Computed values

When a neutral V<sub>O</sub> center in rutile-type zirconium oxide (24-atom cell, O-rich) is calculated with PBEsol, the energy of formation is 6.84 eV.
When a neutral Pt-on-Br antisite in K2PtBr4 (P4/mmm) (under +2.4% of biaxial strain in the (001) plane (on the ordered crystal's own axes), 28-atom cell, from the pure elements) is calculated with PBE, the energy of formation is 4.65 eV.
When a neutral V<sub>Sr</sub> center in tetragonal Sr<sub>2</sub>HfSnO<sub>6</sub> (I4/m) (30-atom cell, from the pure elements) is calculated with LDA (remark: doubtful: it includes the strain energy of another functional's geometry), the energy of formation is 10.20 eV.
When a neutral H<sub>i</sub> center in hexagonal TiMoCo<sub>6</sub> (P-6m2) (24-atom cell, from the pure elements) is calculated with AM05 (remark: doubtful: it includes the strain energy of another functional's geometry), the energy of formation is -0.14 eV.